Computed values

DFT-PBEsol predicts that TlGaCl3F3 (P1, no. 1) has a formation energy per atom of -1.51 eV/atom.
hybrid DFT (HSE06) gives CaS2 (calcium disulfide) (I4/mcm, no. 140) a calculated direct gap Eg,dir of 3.093 eV.